Computed values

[HSE06//r2SCAN+rVV10] Ge(100)-(2×1), with one OH and one H on each dimer, and every OH on the same side of the row, after replacing 2.3 OH per nm² by F, 1.28 nm² cell (remark: r2SCAN+rVV10 missed its lab check on level shifts): valence band maximum of the slab's upper half relative to vacuum = -6.06 eV, E_CBM − E_vac for the slab's top half = -4.29 eV
[r2SCAN+rVV10] α-quartz SiO2(0001), F coverage 9.7 nm⁻², following replacement of 0.7 O nm⁻² with 2 F per replaced O, 1.44 nm^2 surface supercell: valence band maximum of the slab's upper half relative to vacuum = -9.58 eV, E_CBM − E_vac for the slab's top half = -2.06 eV
[HSE06//r2SCAN+rVV10] fluorine-modified α-Al2O3(1-102) (8.2 O/nm² of the bare surface replaced, each by 2 F), 1.22 nm^2 surface supercell (remark: a rebuilt layer, which a real surface needn't reach): valence band maximum of the slab's upper half relative to vacuum = -10.08 eV, E_CBM − E_vac for the slab's top half = -2.55 eV
[r2SCAN+rVV10] N-covered Si(100) at 1.7 N atoms/nm², starting from the clean p(2×2) buckled-dimer surface, 1.18 nm^2 surface supercell (remark: a rebuilt layer, which a real surface needn't reach; this method missed its lab check on level shifts): valence band maximum of the slab's upper half relative to vacuum = -5.17 eV, E_CBM − E_vac for the slab's top half = -4.46 eV
[HSE06//r2SCAN+rVV10] Br-substituted β-Si3N4(0001) (rearranged, initially clean, 4.0 N replaced per nm², 3 Br per replaced N), 1.50 nm^2 surface supercell (remark: a rebuilt layer, which a real surface needn't reach): valence band maximum of the slab's upper half relative to vacuum = -6.33 eV, E_CBM − E_vac for the slab's top half = -3.06 eV
[HSE06//r2SCAN+rVV10] reconstructed hydroxylated tetragonal SrTiO3(001), SrO-terminated, with OH bridging two Sr and lattice OH, after replacing 5.0 OH per nm² by Br, 1.21 nm^2 surface supercell (remark: a rebuilt layer, which a real surface needn't reach): valence band maximum of the slab's upper half relative to vacuum = -7.54 eV, E_CBM − E_vac for the slab's top half = -4.05 eV
[r2SCAN+rVV10] F/H-terminated GaN(10-10) (F on every top Ga, H on every top N) with 4.1 HF nm⁻² adsorbed, 0.99 nm^2 surface supercell (remark: a rebuilt layer, which a real surface needn't reach): valence band maximum of the slab's upper half relative to vacuum = -7.85 eV, E_CBM − E_vac for the slab's top half = -5.24 eV
[HSE06//r2SCAN+rVV10] O-covered GaAs(110) at a coverage of 0.7 O atoms/nm², starting from the clean surface, 1.35 nm^2 surface supercell (remark: a rebuilt layer, which a real surface needn't reach; r2SCAN+rVV10 missed its lab check on level shifts): valence band maximum of the slab's upper half relative to vacuum = -5.33 eV, E_CBM − E_vac for the slab's top half = -4.07 eV
[HSE06//r2SCAN+rVV10] rearranged m-ZrO2(001) slab with HF adsorbed on the bare surface at an areal density of 11.2 nm⁻², 1.07 nm^2 surface supercell (remark: a rebuilt layer, which a real surface needn't reach): valence band maximum of the slab's upper half relative to vacuum = -8.08 eV, E_CBM − E_vac for the slab's top half = -2.46 eV
[r2SCAN+rVV10] AlN(0001), with three F for every four top Al atoms, after replacing 2.0 N per nm² by 3 F each, 1.00 nm^2 surface supercell (remark: a rebuilt layer, which a real surface needn't reach; the polar slab has an unscreened field): valence band maximum of the slab's upper half relative to vacuum = -7.03 eV, E_CBM − E_vac for the slab's top half = -2.78 eV
[r2SCAN+rVV10] clean Si0.5Ge0.5(100)-p(2×2) with asymmetric dimers after uptake of 3.3 O/nm², 1.23 nm^2 surface supercell (remark: a rebuilt layer, which a real surface needn't reach; one random arrangement of the alloy; this method missed its lab check on level shifts): valence band maximum of the slab's upper half relative to vacuum = -5.45 eV, E_CBM − E_vac for the slab's top half = -4.64 eV